Crystal & Symmetry & Functional & Remark & Energy of mixing from SrAu2O4 and CaAu2O4 in the I41/a structure [meV/atom] \\
\hline
Au$_{4}$CaO$_{8}$Sr & I$\bar{4}$, #82 & LDA (VWN) & doubtful: it includes the strain energy of another functional's geometry & 3.271 \\